DFT results

Zr(C2H4)CpCl2 adsorbed on Al-terminated D023-ZrAl3(110) by rev-vdW-DF2 → nearest surface Al distance from adsorbate Zr 2.95 Å, shortest bond between an Zr atom of the adsorbate and an Zr atom of the surface 3.30 Å, nearest surface Al distance from adsorbate C 2.03 Å, nearest surface Al distance from adsorbate Cl 2.34 Å, longest Zr–C bond in the adsorbed species 2.71 Å, max. C-C bond length (adsorbate) 1.54 Å